Calculated properties

HISS predicts that F-decorated O vacancy near the interface of amorphous SiO2 on amorphous InGaZnO4 (interface model 2) (at a depth of 1.7 Å in amorphous SiO2 from interface 1) (remark: one site in one model; a nearby site is lower; a lower state of another sort isn't counted; includes a wider rearrangement of the stack; not checked against measurements) has a binding energy of F relative to a free F atom (positive if bound), charge state +1 before and after binding of 6.68 eV.
HSE06 gives an O vacancy with added F near the interface of amorphous Al2O3 on amorphous InGaZnO4 (0.7 Å into the amorphous InGaZnO4 from interface 2) (remark: one site in one model; a lower structure may be missing; not checked against measurements) a detachment energy of fluorine as a free atom when the Fermi level lies at the valence band edge of amorphous InGaZnO4 of 3.18 eV, a F binding energy with EF at midgap of a-InGaZnO4 (free-atom reference, positive = bound) of 4.49 eV and a binding energy of F relative to a free F atom (positive if bound), Fermi level at the CBM of amorphous InGaZnO4 of 5.80 eV.